Calculated properties

| crystal | case | theory | remark | result |
|---|---|---|---|---|
| bare CoSi2(111), ending in a Si-Co-Si trilayer | ordered monolayer of the phosphonic acid C12H27O3P (R-PO(OH)2 → RPO3H* + ½ H2, R = dodecyl), 4.1 molecules per nm², 2 per cell | rev-vdW-DF2 | not checked against measurements; a proton has passed between the heads, so the equation gives their average form; includes a rearrangement of the surface | grafting energy per molecule from the vapour onto the ungrafted surface (favourable when negative) -2.97 eV; reaction energy per unit area relative to the uncoated surface and gas-phase molecules (negative = favorable) -12.2 eV/nm² |
| gaseous Co(C2Me2)(CO)2(NO)⁻ | doublet, anion of: (2-butyne)dicarbonyl(nitrosyl)cobalt | ωB97X-D3(BJ) | - | spin population per CO ligand (Hirshfeld) 0.06; Hirshfeld group spin population of the nitrosyl fragment 1.66 |